Task: estimate the PBEsol result for the band of the Si-O stretch of O bonded to Ru and Si (one mode per cell) at the reacting site before the step O-Ru(EtCp)* + N2H4 → O-Ru(NHNH2)* + EtCpH (earlier: Ru(EtCp)(dmpd) binds at O-H and loses dmpd as Hdmpd; dmpd = 2,4-dimethylpentadienyl) on alpha-cristobalite SiO2 (101) surface carrying 4.9 × 10¹⁴ single silanols/cm² (cell area 1.6 nm²) (remark: not checked against measurements; another conformer than in r2SCAN+rVV10).
Answer: integrated IR absorption intensity per cell, polarised along the surface normal 100 km/mol